Calculated properties

Compound	Space group	System	Theory	Remark	Result
Ga3Al5As8	Pmm2	neutral As vacancy (site 5 of 6), 64-atom cell, from the pure elements	PET-OMAD-S (machine-learned potential)	-	formation energy 3.25 eV
CaMn₄Al₈	#71	V_{Al} (q = 0) (14-fold site), 26 atoms/cell	PBEsol	doubtful: it relaxed to a cell whose proportions differ from the given one's by over 8%	density of states within about 0.4 eV of the Fermi energy 0.803 states/eV per atom; spin polarization near the Fermi level 0.12 %; net magnetic moment of the simulation cell (spin only) 0.216 Bohr magnetons; largest atomic spin magnetic moment 1.520 Bohr magnetons
K₉Ba₉Sb₈Te	#160	short dopant–dopant distance	r2SCAN+rVV10	doubtful	binding energy Eb of the defect pair (negative for attraction) 0.133 eV
PuAl3	Pm-3m	neutral Al interstitial, 32-atom cell	r2SCAN	-	density of states within about 0.4 eV of the Fermi energy 0.909 states/eV per atom; net magnetic moment of the simulation cell (spin only) 0.000 Bohr magnetons; largest atomic spin magnetic moment 5.172 Bohr magnetons
Zr₂NbPd	#123	(110) surface plane, film 9.5 angstroms in thickness	HISS	-	density of states within about 0.2 eV of the Fermi energy 0.767 states/eV per atom
MgSn₂	#155	-	PBEsol	doubtful	density of states within about 0.4 eV of the Fermi energy 0.440 states/eV per atom
Ag₅PO₄Te	#129	Sb_{Te}, on 1 of 4 sublattice sites	r2SCAN	-	substitutional energy 0.68 eV
V3TaNb2C6	P-1	W substituting for Nb, 1 in 4	HSE06	doubtful: it includes the strain energy of another functional's geometry	substitutional energy 1.61 eV
wolframite-type InNbO₄	-	Si_{In}, on 1 of 4 sublattice sites	r2SCAN+D3(BJ)-ATM	-	substitutional energy 0.14 eV
AgNCO	#11	two-dimensional (2D) nanosheet, 3-layer	rVV10	-	cleavage energy Ecl 0.65 J/m2
Cs₂ZnF₅	#123	V_{F} (q = 0) (5-fold site), 32-atom simulation cell, with respect to the elemental phases	LDA	-	formation energy 0.78 eV
Sr₃CaF₈	#139	Ag_{Ca}, on 1 of 4 sublattice sites	r2SCAN	-	unit-cell parameter a 5.704 Å; unit cell dimension c 11.41 Å; average bond length at the dopant site (8 nearest neighbors) 2.412 Å; ΔV/V (per-atom volumes) -0.040 %